Simulation summary

With r2SCAN, we obtain for Ir5Pt (Cmmm) (-1% biaxial strain in the (001) plane) (remark: without LO-TO splitting) a highest phonon wavenumber at q = 0 (without LO–TO splitting) of 202 cm⁻¹.